Simulation summary

triclinic Fe5KO6 (space group P1, no. 1)
functional: r²SCAN+U
formation energy from the elements: -1.49 eV per atom

Na2NiAs2 (space group Cmcm)
functional: r2SCAN meta-GGA
formation energy from the elements: -0.46 eV per atom

tetragonal CuO (space group P42/mmc, no. 131)
functional: r²SCAN+rVV10
K0: 172 GPa

orthorhombic Fe4CuS4 (space group Pmm2, no. 25), compare: mixture
functional: BEEF-vdW
DFT formation energy E_form (BEEF-vdW): -0.293 eV per atom
BEEF-vdW ensemble standard deviation of the formation energy: 0.088 eV per atom
spread in the energy relative to the mixture of competing phases: 31 meV per atom
fraction of ensemble samples in which its formation from the competing phases is energetically favourable: 0.0 %